- IrCo₂Al₄ (R-3m, #166), (0001) slab, film 12.9 angstroms in thickness: rev-vdW-DF2 (remark: doubtful: it includes the strain energy of another functional's geometry) γ_surf 1.9 J m-2
- YC (C2/m), (010) surface, 7.0 Å film: SevenNet-l3i5 (machine-learned potential) γ_surf 1.0 J m-2
- CoCu2Al4 (Cm), (010) surface, 5.5 Å film: r²SCAN (remark: doubtful) γ_surf 1.6 J m-2
- Rh₂Ga₂Ge (P-3m1, #164), (10-10) slab, film 3.6 angstroms in thickness: r²SCAN γ_surf 1.6 J m-2
- Sc2Fe3Cu (P63/mmc), (10-10) surface, 4.2 Å film: PBEsol γ_surf 2.0 J m-2
- La₂PtAl₆Si₄ (R-3m, #166), (10-11) slab, film 7.2 angstroms in thickness: mBEEF (remark: doubtful: it includes the strain energy of another functional's geometry) γ_surf 1.1 J m-2
- In5Sn6 (C2/m), (110) surface, 5.4 Å film: PBEsol γ_surf 0.4 J m-2
- KBS2 (R-3c), (11-20) surface, 7.8 Å film: HSE12s (remark: doubtful: it includes the strain energy of another functional's geometry) γ_surf 0.2 J m-2
- SrMg₂SnSi (I4mm, #107), (100) slab, film 4.6 angstroms in thickness: HSE06 (remark: doubtful: it includes the strain energy of another functional's geometry) γ_surf 0.8 J m-2
- IrZn₂Ge (P6₃/mmc, #194), (0001) slab, film 16.4 angstroms in thickness: MACE-MPA-0 (machine-learned potential) γ_surf 1.0 J m-2
- SnGe₂Se₂Te (Cmc2₁, #36), (110) slab, film 17.1 angstroms in thickness: r²SCAN γ_surf 0.1 J m-2
- Au₃Cu₇ (C2/m, #12), (100) slab, film 19.9 angstroms in thickness: r²SCAN γ_surf 1.4 J m-2
- ordered MgSe₀.₅Te₀.₅ (R3m, #160), (11-20) slab, film 19.7 angstroms in thickness: revTPSS (remark: doubtful: it includes the strain energy of another functional's geometry) γ_surf 0.3 J m-2
- Fe5Ga (C2/m), (100) surface, 6.9 Å film: r²SCAN γ_surf 2.5 J m-2
- LaNi₂Si₂ (P4/nmm, #129), (100) slab, film 4.0 angstroms in thickness: r2SCAN+rVV10 (remark: doubtful: it includes the strain energy of another functional's geometry) γ_surf 1.7 J m-2
- HfNb₂Ga₂ (P4/mbm, #127), (100) slab, film 17.5 angstroms in thickness: HSE06 (remark: doubtful: it includes the strain energy of another functional's geometry) γ_surf 2.7 J m-2
- RhPt₂Al₄ (R-3m, #166), (10-11) slab, film 10.8 angstroms in thickness: optB88-vdW (remark: doubtful: it includes the strain energy of another functional's geometry) γ_surf 1.8 J m-2
- Ag2HgI4 (I-42m), (101) surface, 22.6 Å film: PET-MAD-S 1.6 (machine-learned potential) γ_surf 0.1 J m-2
- Nb4B2SnS (P-6m2), (11-20) surface, 6.6 Å film: HSE06 (remark: doubtful: it includes the strain energy of another functional's geometry) γ_surf 2.6 J m-2
- Ti₂Rh₆B (Fm-3m, #225), (111) slab, film 9.0 angstroms in thickness: r²SCAN γ_surf 2.5 J m-2
- CaZnSn (P6₃mc, #186), (10-10) slab, film 8.0 angstroms in thickness: PET-OMAD-S (machine-learned potential) γ_surf 1.2 J m-2
- CaCu₂Al (R3m, #160), (11-20) slab, film 10.4 angstroms in thickness: rev-vdW-DF2 (remark: doubtful: it includes the strain energy of another functional's geometry) γ_surf 1.2 J m-2
- Rh₃Cu₇ (C2/m, #12), (110) slab, film 14.1 angstroms in thickness: PET-MAD-S 1.6 (machine-learned potential) γ_surf 2.1 J m-2
- Y2TeS (P63/mmc), (11-20) surface, 6.0 Å film: vdW-DF2 (remark: doubtful: it includes the strain energy of another functional's geometry) γ_surf 0.8 J m-2
- Cu₂SiSSe₂ (Cmc2₁, #36), (100) slab, film 5.7 angstroms in thickness: PBEsol γ_surf 0.2 J m-2
- ScAuAg (I4mm, #107), (110) slab, film 9.9 angstroms in thickness: HSE06 (remark: doubtful: it includes the strain energy of another functional's geometry) γ_surf 1.2 J m-2
- CoAuCu4Sn6 (C2/m), (100) surface, 6.2 Å film: HSE12 (remark: doubtful: it includes the strain energy of another functional's geometry) γ_surf 1.0 J m-2
- MgLaZn2In (I-4m2), (100) surface, 6.6 Å film: MS0 (remark: doubtful: it includes the strain energy of another functional's geometry) γ_surf 1.1 J m-2
- MgZrSb (I4/mmm, #139), (001) slab, film 7.4 angstroms in thickness: MS-B86bl (remark: doubtful: it includes the strain energy of another functional's geometry) γ_surf 0.5 J m-2
- Cs₂PoI₆ (Fm-3m, #225), (111) slab, film 20.3 angstroms in thickness: BLYP+D3(BJ) γ_surf 0.2 J m-2
- B₂NP (Pmn2₁, #31), (100) slab, film 4.3 angstroms in thickness: HISS (remark: doubtful: it includes the strain energy of another functional's geometry) γ_surf 0.9 J m-2
- Cu₂Ru₃O₈ (C2/m, #12), (100) slab, film 4.7 angstroms in thickness: PBEsol+SOC (remark: doubtful: it includes the strain energy of another functional's geometry) γ_surf 0.4 J m-2